Calculated properties

Calculations on Hg2ZnSe2Te (I-4m2) with SevenNet-0 (machine-learned potential) yield an arithmetic mean of the Voigt and Reuss shear moduli of 11.36 GPa, a Young's modulus (Voigt–Reuss–Hill average) of 31.28 GPa, a C11 of 59.29 GPa, a C12 of 27.52 GPa, a C13 of 37.75 GPa and a C33 of 55.15 GPa. With r²SCAN+D3(BJ), we obtain for InAl3Se4 (P63mc) a formation energy from the elements of -0.8 eV/atom. Calculations on Ni3Pt5Fe2 (C2/m, #12) ([010] axis strained uniaxially by +2%) with r²SCAN yield a magnetic moment of 1.1 μB per atom. With N12, we obtain for W7Ta (P4/mmm, #123) a calculated band-gap energy of 0.0 eV. With HSE, we obtain for HfAl2SrO6 (R32, #155) a calculated minimum vertical band gap of 5.332 eV. Calculations on GaInLi2Se2Te2 (P1, #1) with PET-OMAD-S+D3(BJ) (machine-learned potential) yield an arithmetic mean of the Voigt and Reuss shear moduli of 12.36 GPa, a Young's modulus (Voigt–Reuss–Hill average) of 33.05 GPa, a highest Γ-point phonon frequency of the simulation cell of 467.5 cm-1, a relative energy E_rel (reference: C2 ordering) of 33.92 meV atom⁻¹, an isotropic Poisson ratio (VRH) of 0.337 and a vL (polycrystal) of 3.205 km/s. Calculations on ZnMgTe2 (Pmn21, #31) ([100] axis strained uniaxially by +3%) with GGA-PBEsol yield a mean atomic volume of 31 Å³/atom. Calculations on ScICl (P1, #1) with r²SCAN+rVV10 (remark: doubtful: the average over energy may be far from the value at the Fermi level itself, and can even change the other way) yield a mean density of states in a window of roughly ±0.4 eV centred on EF of 0.581 states/eV per atom. With GGA-PBEsol, we obtain for VAs (I41md, #109) an arithmetic mean of the Voigt and Reuss shear moduli of 96.37 GPa, a Young's modulus (Voigt–Reuss–Hill average) of 242.2 GPa, a C11 of 270.2 GPa, a C12 of 153.7 GPa, a C13 of 108.6 GPa and a C33 of 226.8 GPa. With Stillinger-Weber (force field), we obtain for Hg3CdS2TeSe (Imm2, #44) (Imm2 ordering, 50% unlike pairs) a relative energy E_rel (reference: Amm2 ordering) of -11.18 meV atom⁻¹. Calculations on CaMgSi2P4 (I-4) with PET-MAD-S 1.6+D3(BJ) (machine-learned potential) (remark: without LO-TO splitting) yield a highest optical phonon frequency at Γ of 514 cm-1. With HSE, we obtain for Li2Ba2BiSb (Imma) a mean atomic volume of 32 Å³/atom.